Computed values

Formula & Symmetry & Theory & Result & measured \\
\hline
CaSnN2 & P63/mmc & DFT (r2SCAN) & crystal density 5.93 g cm⁻³; energy relative to competing phases 25 meV atom⁻¹; cohesive energy per atom 4.31 eV/atom & - \\
HgCaOCl₂ & C2/m, #12 & r²SCAN+rVV10 & crystal density 5.00 g cm⁻³; cohesive energy per atom 3.55 eV/atom & - \\
ZnRu₂B & Amm2, #38 & DFT (r2SCAN) & crystal density 9.84 g cm⁻³; energy relative to competing phases 80 meV atom⁻¹; cohesive energy per atom 5.22 eV/atom; electronic density of states at the Fermi level N(EF) 0.43 per eV per atom & - \\
CdAg₃Ba₂ & Imm2, #44 & DFT (r2SCAN) & crystal density 6.37 g cm⁻³; energy relative to competing phases 19 meV atom⁻¹; cohesive energy per atom 2.59 eV/atom; electronic density of states at the Fermi level N(EF) 0.74 per eV per atom & - \\
Na₂SO₄ & P3̄m1, #164 & r²SCAN+rVV10 & crystal density 2.81 g cm⁻³; energy relative to competing phases 29 meV atom⁻¹; cohesive energy per atom 4.37 eV/atom & Na2SO4 (Fddd): cohesive energy = 2877.2 kJ/mol, or 4.26 eV per atom (enthalpy of atomisation at 298 K); Na2SO4 (thenardite, Fddd): density = 2.7 g/cm³ (specific gravity) \\
SrBa₂OI₄ & P1̄, #2 & DFT (r2SCAN) & crystal density 4.72 g cm⁻³; energy relative to competing phases 54 meV atom⁻¹; cohesive energy per atom 3.99 eV/atom & - \\
Al₂TiMg & P4/mmm, #123 & DFT-PBEsol & crystal density 3.16 g cm⁻³; electronic density of states at the Fermi level N(EF) 0.36 per eV per atom & - \\
Li4TcO5 & I4/m & DFT (r2SCAN) & crystal density 4.03 g cm⁻³; energy relative to competing phases 24 meV atom⁻¹; cohesive energy per atom 4.65 eV/atom; electronic density of states at the Fermi level N(EF) 0.14 per eV per atom & - \\